Simulation summary

(101) face of alpha-cristobalite SiO<sub>2</sub> carrying 4.9 hydroxyls per square nanometre as single silanols, surface O atom (bonded to Si, and to Mo of the adsorbate; 0.4 Å below the adsorbate-free surface's top heavy atom) beside the adsorbed product of the step O-Mo(NtBu)2(NMe2)* → O-Mo(NtBu)(NMe2)(NH)* + Me2C=CH2 (earlier: Mo(NtBu)2(NMe2)2 binds at O-H and loses NMe2 as HNMe2), surface coverage 0.61 nm⁻² by HSE06 ΔSCF on r2SCAN+rVV10 geometries (remark: its lab check passed, but had no case like this; the product may have lower forms) → O 1s binding energy (referenced to the vacuum level of the adsorbate-free surface, calibrated to one measured line) 536.75 eV, O 1s binding energy shift relative to the substrate peak -1.20 eV
pristine monoclinic HfO<sub>2</sub>(-111), surface O atom (bonded to H and 2 Hf; 0.1 Å above the adsorbate-free surface's top heavy atom) beside reacted HCOOH (split into CHO2 (on Hf) and H (on O)), surface coverage 0.76 nm⁻² by r2SCAN ΔSCF on r2SCAN+rVV10 geometries (remark: its lab check passed, but had no case like this; other products may be lower) → O 1s binding energy (referenced to the vacuum level of the adsorbate-free surface, calibrated to one measured line) 537.10 eV, O 1s binding energy shift relative to the substrate peak 1.61 eV, initial-state part of BE(O 1s) − BE(substrate O 1s) 0.48 eV, O 1s XPS shift due to final-state effects, measured from the substrate's own peak 1.13 eV
bare β-Si3N4(0001), O atom (in CH3O; bonded to C, and to Si of the surface) of reacted MeOH (split into CH3O (on Si) and H (on N)), coverage 0.67 per nm² by HSE06 ΔSCF on r2SCAN+rVV10 geometries (remark: its lab check passed, but had no case like this; the surface is metastable, as it has a lower form; other products may be lower) → O 1s binding energy (referenced to the vacuum level of the adsorbate-free surface, calibrated to one measured line) 537.25 eV
amorphous Al<sub>2</sub>O<sub>3</sub> with 7.2 OH groups/nm², surface O atom (bonded to 2 H and Al; donating an H bond to Cl; 0.2 Å below the adsorbate-free surface's top heavy atom) beside reacted SiMe3Cl (split into C3H9Si (on O) and Cl (with no bond to the surface)), surface coverage 0.90 nm⁻² by r2SCAN ΔSCF on r2SCAN+rVV10 geometries (remark: its lab check passed, but had no case like this; one small patch, and a learned potential made the glass; the surface is metastable, as it has a lower form; other products may be lower) → O 1s binding energy (referenced to the vacuum level of the adsorbate-free surface, calibrated to one measured line) 539.39 eV, O 1s binding energy shift relative to the substrate peak 3.36 eV, initial-state part of BE(O 1s) − BE(substrate O 1s) 2.23 eV, O 1s XPS shift due to final-state effects, measured from the substrate's own peak 1.13 eV